Calculated properties

At the DFT (PBEsol) level, Ba2GaSe (barium gallium selenide) (Cmcm) (+1.5% shear deformation between [100] and [001]) shows a density of states within about 0.2 eV of the Fermi level of 0.746 states/eV per atom, an energy relative to the unstrained cell of 0.655 meV/atom and a shear stress of 0.424 GPa.

According to DFT (r2SCAN), Y2Li2In (P4/mbm) (remark: doubtful) has a density of states within about 0.2 eV of the Fermi level of 0.920 states/eV per atom.

According to DFT (PBEsol), Ba2WCuO6 (barium tungsten copper oxide) (I4/mmm) has a density of states within about 0.2 eV of the Fermi level of 0.139 states/eV per atom, a spin polarisation near the Fermi level of -16.84 % and a largest spin moment on one atom of 0.549 μB.

At the rSCAN level, ditantalum nitride (P-31m) (+1.5% biaxial (0001) strain at constant perpendicular cell length) shows a density of states within about 0.2 eV of the Fermi level of 0.336 states/eV per atom.

At the WC level, the Ta-Au compound Ta3Au5 (P4/mmm) shows a density of states within about 0.2 eV of the Fermi level of 0.751 states/eV per atom.

At the DFT (LDA) level, Hg2Li2SrP2 (mercury lithium strontium phosphide) (R-3m) shows a density of states within about 0.2 eV of the Fermi level of 0.491 states/eV per atom.

At the DFT (PBEsol) level, the Fe-Rh-Pt compound Fe2Rh5Pt (I4/mmm) shows a density of states within about 0.2 eV of the Fermi level of 0.986 states/eV per atom, a spin polarisation near the Fermi level of 26.00 % and a largest spin moment on one atom of 2.973 μB.

At the r2SCAN+D3(BJ) level, Hf2VS2Se4 (Cm) (+2% biaxial strain in the (001) plane) shows a density of states within about 0.2 eV of the Fermi level of 0.310 states/eV per atom, a spin polarisation near the Fermi level of 75.65 %, a largest spin moment on one atom of 1.383 μB, an energy relative to the unstrained cell of 6.134 meV/atom and a mean in-plane stress, positive in tension of 2.327 GPa.

At the hybrid DFT (HSE06) level, the W-Pt-Ga compound WPt6Ga (P4/mmm) shows a density of states within about 0.2 eV of the Fermi level of 0.383 states/eV per atom.

According to hybrid DFT (HSE06), Zr2PdMn3Al2 (P3m1) (-0.8% biaxial strain in the (10-10) plane) has a density of states within about 0.2 eV of the Fermi level of 0.272 states/eV per atom, a spin polarisation near the Fermi level of -6.70 % and a largest spin moment on one atom of 4.064 μB.

According to DFT (PBEsol), Nb2MnFeIr2Al2 (P-4m2) (+0.75% biaxial strain parallel to (001)) has a density of states within about 0.2 eV of the Fermi level of 0.280 states/eV per atom, a spin polarisation near the Fermi level of 68.59 %, a largest spin moment on one atom of 1.250 μB, an energy relative to the unstrained cell of 1.497 meV/atom and a mean in-plane stress, positive in tension of 2.435 GPa.

According to DFT (r2SCAN), Au5Cd (P-62m) has a density of states within about 0.2 eV of the Fermi level of 0.267 states/eV per atom.